Computed values

## zinc triflimide (ZnC4N2S4O8F12) (P2_1/c)
r²SCAN+rVV10 results
zinc phonon band centre: 166 cm^-1
carbon phonon band centre: 969 cm^-1
nitrogen phonon band centre: 616 cm^-1
sulfur phonon band centre: 651 cm^-1
oxygen phonon band centre: 505 cm^-1
fluorine phonon band centre: 386 cm^-1

## Ba3Rh2ZrO9 (P6_3/mmc)
DFT (r2SCAN) results
average phonon frequency: 300 cm^-1
Debye temperature from the mean phonon frequency: 575 K
maximum phonon gap width Δω_max: 161 cm^-1
zero-point energy: 55.8 meV per atom
cv at 298 K: 0.359 kJ/(kg K)

## BaPt(BO3)2 (R-3)
DFT (r2SCAN) results
barium phonon band centre: 98 cm^-1
platinum phonon band centre: 200 cm^-1
boron phonon band centre: 884 cm^-1
oxygen phonon band centre: 516 cm^-1

## Sr2PtN2 (I4/mmm)
DFT (r2SCAN) results
average phonon frequency: 238 cm^-1
Debye temperature from the mean phonon frequency: 457 K
maximum phonon gap width Δω_max: 271 cm^-1
zero-point energy: 44.3 meV per atom
cv at 298 K: 0.272 kJ/(kg K)

## C14H10O6U (C2/m)
r²SCAN+rVV10 results
uranium phonon band centre: 136 cm^-1
hydrogen phonon band centre: 1665 cm^-1
carbon phonon band centre: 866 cm^-1
oxygen phonon band centre: 462 cm^-1

## HoCoSi2 (Cmcm)
DFT (r2SCAN) results
holmium phonon band centre: 106 cm^-1
cobalt phonon band centre: 216 cm^-1
silicon phonon band centre: 292 cm^-1

## Li2BaBe4O6 (P4/ncc)
DFT (r2SCAN) results
lithium phonon band centre: 419 cm^-1
barium phonon band centre: 107 cm^-1
beryllium phonon band centre: 665 cm^-1
oxygen phonon band centre: 467 cm^-1

## bismuth indate (BiInO3) (Pnma)
DFT (r2SCAN) results
bismuth phonon band centre: 103 cm^-1
indium phonon band centre: 171 cm^-1
oxygen phonon band centre: 360 cm^-1